DFT results

Task: estimate the HSE06 result for Cs₂HoTmO₄ in #164 (remark: 4f levels left out).
Answer: calculated E_g^dir 4.44 eV

Q: What does r2SCAN give for LiNb₃Rh₄Bi₄ in #121?
A: The calculated E_g^dir is 1.09 eV and the calculated band-gap energy (incl. SOC) is 0.56 eV.

Q: What does HSE06 give for Fr₂NaMoF₆ in #225?
A: The calculated E_g^dir is 4.64 eV.

Task: estimate the HSE06 result for PbCu2TeO6 in P1.
Answer: calculated E_g^dir 2.81 eV and calculated band-gap energy (incl. SOC) 2.80 eV